Formula, Space group, System, Method, Remark, Result
H-terminated Ge(111) with one H per top-layer Ge atom, -, "etch step (*Ge)SiCl3 + Cl(g) → *Ge• + SiCl4(g) (Cl• breaking the last Si-Ge back bond, from the Si side), A = 1.25 nm² per surface cell", HSE06-D3(BJ)//r2SCAN+rVV10 with a CCSD(T) cluster correction, "not checked against measurements; its electronic state is in doubt; the gas has taken charge in one state, which semilocal DFT tends to put too low; without the halogen atom's spin-orbit coupling", adsorption energy before reaction (negative if bound) -0.17 eV
B diffusion into the Rh(110) surface, -, "B coverage 1.6 × 10¹⁴ cm⁻², on-surface → subsurface (to 2.15 Å depth), lowest-energy site for each", RPBE on rescaled rev-vdW-DF2 geometries, not checked against measurements, overall barrier (without zero-point energy) 0.60 eV
In-Zn-O in the amorphous phase (In:Zn at. ratio 1:5), -, "O atom (neighbours Zn at 1.92 Å (which has 4 O), Zn at 1.95 Å (3 O), Zn at 2.04 Å (4 O), Zn at 2.08 Å (4 O); 3.32 Å from the defect) at an O vacancy (charge 0; the missing O was bonded to 1 In and 3 Zn; nearest metals Zn at 1.7 Å, In at 1.8 Å, Zn at 2.1 Å, Zn at 2.2 Å and Zn at 3.2 Å)", HSE06 ΔSCF on r2SCAN geometries, not checked against measurements; a learned potential made the glass; includes a lasting rearrangement of the glass, core-level O 1s binding-energy shift (relative to its element's mean in the defect-free film) 0.58 eV
O_i at the a-SiO₂/a-InGaZnO₄ interface (model no. 2), -, "0.4 Å deep in amorphous SiO₂ measured from interface 2, site bonded to 2 O for charge +2 and to 1 Si + 2 Zn for charge -2, Fermi level at the VBM of amorphous InGaZnO₄, O₂ molecules as reservoir", HSE06 hybrid DFT, one site in one model; the defect moves or rebonds away from this site; not converged with the cell's size; not checked against measurements, formation energy (charge -2) 4.76 eV
baddeleyite (zirconium(IV) oxide), -, "niobium atom occupying a zirconium lattice site next to a scandium atom occupying a zirconium lattice site, lowest-energy configuration for each charge state", r2SCAN meta-GGA, not checked against measurements, relaxation volume (charge 0) -4.5 Å³; slope of the formation energy with tensile biaxial strain in the (001) plane (charge 0) 87 meV/%; slope of the formation energy with tensile strain under uniaxial stress along [100] (charge 0) 23 meV/%
"dicobalt hexacarbonyl tert-butylacetylene adsorbed on Si(111), with one Cl on each top Si atom", -, "adsorbed as the whole molecule, 0.87 per square nanometre", r2SCAN+rVV10, not checked against measurements, adsorption energy (negative if bound) -0.72 eV
Ga-Zn-O in the amorphous phase (Ga:Zn at. ratio 1:5), -, "O atom (bonded to 1 Ga and 3 Zn; 2.94 Å from the defect) at interstitial H (charge +1; as a hydroxyl; nearest metals Zn at 2.5 Å, Zn at 2.5 Å, Zn at 2.6 Å, Zn at 2.8 Å and Zn at 2.9 Å)", LAK on r2SCAN geometries, such values missed their lab check; a learned potential made the glass; includes a lasting rearrangement of the glass, quadrupole coupling C_Q of ¹⁷O -2.98 MHz
amorphous SiO2 with 4.1 OH per nm², -, "etch step (*O)3Si(OH) + HF(g) + HF(g) → (*O)3SiF + HF(g) + H2O(g) (HF replacing OH, with a second HF as the proton's relay), at a site where one Si atom starts bonded to O at 1.59, O at 1.61, O at 1.64, O at 1.65 Å, 1.45 nm² cell", transition-state theory on RPBE//r2SCAN+rVV10, "r2SCAN+rVV10 missed its lab check on barriers; one patch of a glass that a learned potential made; one site of one small amorphous model; the surface is metastable, as it has a lower form", "log10 of the rate constant of crossing the barrier in s⁻¹ (from the adsorbed state, 25 °C) -13.3; log10 of the rate constant of crossing the barrier in s⁻¹ (from the adsorbed state, 250 °C) -2.4; log10 of the rate constant of crossing the barrier in s⁻¹ (from the adsorbed state, 600 °C) 3.3"
monoclinic hafnium(IV) oxide, -, "nitrogen atom occupying an oxygen lattice site next to a nitrogen atom occupying an oxygen lattice site, 3-fold Hf-coordinated O site (mean distance 2.08 Å) and 3-fold Hf-coordinated O site (mean distance 2.08 Å), total magnetic moment 1 μB for q = +3 and 2 μB for q = +2, metastable configuration for q = +2", r2SCAN + one-dimensional multiphonon theory with HSE06 coupling, "it has rearranged away from the named sites; other routes probably dominate; such values missed their lab check badly, and real capture can be far faster", direct multiphonon capture cross-section at 300 K (electron capture at charge +3) 2.6e-21 cm²
niobium disilicide, P6₂22, "vacancy-mediated magnesium diffusion, substitutional on the Si site, paired with V_Si", RPBE on r2SCAN geometries, the same calculation in r2SCAN missed its lab check, activation energy of diffusion at a fixed vacancy concentration 0.74 eV
periclase (magnesium monoxide), -, "aluminum atom occupying a magnesium lattice site next to a titanium atom occupying a magnesium lattice site, charge 0, spin 3/2, about C2v symmetry, nucleus: O with 5 Mg at 2.00 to 2.10 Å and 1 Ti at 2.23 Å, 2.23 Å from the atom with the most spin, mean of 2 alike, the lower in isotropic coupling's size of 2 such", HSE06 hybrid DFT, -, principal ¹⁷O hyperfine value (smallest in size) 0.81 MHz; principal ¹⁷O hyperfine value (middle in size) -2.81 MHz; principal ¹⁷O hyperfine value (largest in size) -2.97 MHz; core-polarization part of the isotropic ¹⁷O hyperfine coupling 0.97 MHz
interstitial Cl in amorphous InGaZnO4, -, mean over sites, DD-PBE0, a learned potential made the glass; not checked against measurements; a lower hop is often missed; one hop doesn't show how mobile it is, "lowest single-hop barrier (charge -1, Cl moves to another place) 1.22 eV"